gaseous Ni(MeCp)F, name: fluoro(methylcyclopentadienyl)nickel
functional: ωB97X-D3(BJ)
Hirshfeld charge on the Ni atom: 0.33 e
Hirshfeld charge on the methylcyclopentadienyl ligand: 0.03 e
Hirshfeld charge on the F atom: -0.35 e
Hirshfeld spin population on the Ni atom: 1.51
Hirshfeld spin population on the methylcyclopentadienyl ligand: 0.36
Hirshfeld spin population on the F atom: 0.13

gaseous NiMe2⁺, doublet, cation of: dimethylnickel
functional: ωB97X-D3(BJ)
Hirshfeld charge on the Ni atom: 0.66 e
Hirshfeld charge on each methyl ligand: 0.17 e
Hirshfeld spin population on the Ni atom: 1.07
Hirshfeld spin population on each methyl ligand: -0.04

gaseous NiCpF⁻, doublet, anion of: (cyclopentadienyl)fluoronickel
functional: ωB97X-D3(BJ)
Hirshfeld charge on the Ni atom: 0.04 e
Hirshfeld charge on the cyclopentadienyl ligand: -0.58 e
Hirshfeld charge on the F atom: -0.46 e
Hirshfeld spin population on the Ni atom: 0.93
Hirshfeld spin population on the cyclopentadienyl ligand: 0.04
Hirshfeld spin population on the F atom: 0.03

gaseous Ni(CO)3(CNMe)⁻, doublet, anion of: tricarbonyl(methyl isocyanide)nickel
functional: ωB97X-D3(BJ)
remark: the ion is at best metastable
Hirshfeld charge on the Ni atom: -0.12 e
least positive Hirshfeld charge on one carbonyl ligand: -0.15 e
most positive Hirshfeld charge on one carbonyl ligand: -0.13 e
Hirshfeld charge on the methyl isocyanide ligand: -0.44 e
Hirshfeld spin population on the Ni atom: 0.06
lowest Hirshfeld spin population on one carbonyl ligand: 0.07

gaseous NiF(OH), name: fluoro(hydroxo)nickel
functional: ωB97X-D3(BJ)
Hirshfeld charge on the Ni atom: 0.53 e
Hirshfeld charge on the F atom: -0.33 e
Hirshfeld charge on the hydroxo ligand: -0.20 e
Hirshfeld spin population on the Ni atom: 1.66
Hirshfeld spin population on the F atom: 0.12
Hirshfeld spin population on the hydroxo ligand: 0.23

gaseous Ni(C2H4)(CO)⁺, doublet, cation of: carbonyl(ethylene)nickel
functional: ωB97X-D3(BJ)
Hirshfeld charge on the Ni atom: 0.41 e
Hirshfeld charge on the ethylene ligand: 0.34 e
Hirshfeld charge on the carbonyl ligand: 0.25 e
Hirshfeld spin population on the Ni atom: 0.98
Hirshfeld spin population on the ethylene ligand: 0.01
Hirshfeld spin population on the carbonyl ligand: 0.01

gaseous NiCl2(NCMe)⁺, doublet, cation of: (acetonitrile)dichloronickel
functional: ωB97X-D3(BJ)
Hirshfeld charge on the Ni atom: 0.58 e
Hirshfeld charge on each Cl atom: 0.02 e
Hirshfeld charge on the acetonitrile ligand: 0.38 e
Hirshfeld spin population on the Ni atom: 1.70
lowest Hirshfeld spin population on one Cl atom: -0.38
highest Hirshfeld spin population on one Cl atom: -0.36

gaseous Ni(acac)2⁻, doublet, anion of: bis(acetylacetonato)nickel
functional: ωB97X-D3(BJ)
Hirshfeld charge on the Ni atom: 0.06 e
Hirshfeld charge on each acetylacetonato ligand: -0.53 e
Hirshfeld spin population on the Ni atom: 0.93
Hirshfeld spin population on each acetylacetonato ligand: 0.04

gaseous Ni(CO)3(OH2), name: aquatricarbonylnickel
functional: ωB97X-D3(BJ)
Hirshfeld charge on the Ni atom: -0.06 e
least positive Hirshfeld charge on one carbonyl ligand: -0.05 e
most positive Hirshfeld charge on one carbonyl ligand: -0.03 e
Hirshfeld charge on the aqua ligand: 0.18 e

gaseous NiO, name: nickel monoxide
functional: ωB97X-D3(BJ)
Hirshfeld charge on the Ni atom: 0.34 e
Hirshfeld charge on the O atom: -0.34 e
Hirshfeld spin population on the Ni atom: 1.14
Hirshfeld spin population on the O atom: 0.86

gaseous Ni(CO)2(OH2), name: aquadicarbonylnickel
functional: ωB97X-D3(BJ)
Hirshfeld charge on the Ni atom: -0.04 e
Hirshfeld charge on each carbonyl ligand: -0.09 e
Hirshfeld charge on the aqua ligand: 0.22 e

gaseous NiBr(NH2)⁺, doublet, cation of: amidobromonickel
functional: ωB97X-D3(BJ)
remark: a ground state's spin is unsure
Hirshfeld charge on the Ni atom: 0.55 e
Hirshfeld charge on the Br atom: 0.06 e
Hirshfeld charge on the amido ligand: 0.39 e
Hirshfeld spin population on the Ni atom: 1.50
Hirshfeld spin population on the Br atom: 0.38
Hirshfeld spin population on the amido ligand: -0.89